DFT results

formula	space group	case	functional	remark	ω_max(Γ) [1/cm]	expt.
gamma-GaSe	R3m	-1.2% biaxial strain in the (0001) plane	rev-vdW-DF2	without LO-TO splitting	301	unstrained GaSe (γ, R3m): highest zone-centre phonon = 307.4 cm⁻¹ (single crystal, 298 K, A1 mode, Raman scattering)